Simulation summary

With LAK on r2SCAN geometries, we obtain for an O atom (bonded to 2 In and 1 Zn; 3.06 Å from the defect) at an O vacancy (charge 0; the missing O was bonded to 3 In and 1 Zn; nearest metals In at 1.7 Å, Zn at 2.0 Å, In at 2.5 Å, In at 2.9 Å and In at 2.9 Å) in amorphous InGaZnO4 of low density (5.53 g/cm³) (remark: such values missed their lab check; a learned potential made the glass) a ¹⁷O C_Q of 4.78 MHz.